At the HSE06 + SOC level, the Si1−xGex (x = 0.8125)/Si1−xSnx (x = 0.125) heterojunction, pseudomorphic on Si(001) shows a conduction band offset (Si0.875Sn0.125 relative to Si0.1875Ge0.8125) of -0.330 eV, a valence band offset (Si0.1875Ge0.8125 relative to Si0.875Sn0.125) of 0.359 eV, a calculated band gap of Si0.1875Ge0.8125 of 0.571 eV and a calculated band gap of Si0.875Sn0.125 of 0.600 eV.